Formula, Case, Theory, Remark, Result
"thermal ALD of Mo on Mo(110) from MoOF4, then chd", "doses: 10 Pa for 2 s then 100 Pa for 10 s, with 5 s purges, chd: 1,3-cyclohexadiene", a mean-field microkinetic model on RPBE//rev-vdW-DF2 (worse than guessing on published processes), "this model missed its lab check; saturation is unsure, as dense layers rebuild the surface; no growth of Mo, with solid MoF3 favoured; that may be false, as this functional puts deposition too far uphill", net Mo growth per cycle (300 °C) 0.00 atoms/nm²
"Mo₅Si₃-on-Mo₅Si₃(110) thermal ALD (Si-terminated starting surface, Mo(C₆H₆)₂ pulse then SiH₄ pulse)", "doses: 10 Pa for 2 s then 100 Pa for 10 s, with 5 s purges", a mean-field microkinetic model on r2SCAN+rVV10//rev-vdW-DF2 (worse than guessing on published processes), "this model missed its lab check; the model has no sink for the precursor's carbon, so any that stays limits growth; no growth of Mo5Si3; that may be false, as this functional puts deposition too far uphill; the lack of growth may be false, as a ligand can't leave in the model", net Mo growth per cycle (100 °C) 0.00 atoms/nm²; net Si growth per cycle (100 °C) 0.00 atoms/nm²
"thermal ALD of MoSi₂ on Si-terminated hexagonal MoSi₂(101̄1) from MoBr₄, then SiH₄, then H₂", "doses: 10 Pa for 2 s then 100 Pa for 10 s then 100 Pa for 10 s, with 5 s purges", a mean-field microkinetic model on r2SCAN+rVV10//rev-vdW-DF2 (worse than guessing on published processes), "this model missed its lab check; growth from the precursor alone may be false; some by-products' volatility is assumed; saturation is unsure, as dense layers rebuild the surface; no growth of MoSi2, with solid MoBr2 favoured; that may be false, as this functional puts deposition too far uphill", net Mo growth per cycle (100 °C) 0.00 atoms/nm²; net Si growth per cycle (100 °C) 0.00 atoms/nm²